β-trisilicon tetranitride [P63/m], interstitial Fe atom (Fe_i), charge -2, spin 1, about Cs symmetry, nucleus: N with 4 Si at 1.80 to 1.89 Å, 2.78 Å from the atom with the most spin | PBEsol on HSE06 geometries | isotropic ¹⁴N hfcc: -3.85 MHz | b(¹⁴N) in A∥ = a + 2b: -0.39 MHz | spin-up minus spin-down electron count in the atom's Voronoi cell: -0.053 electrons